Simulation summary

| crystal | theory | theoretical band-gap energy [eV] |
|---|---|---|
| cubic perovskite PbTiO3 | HSEsol | 2.71 |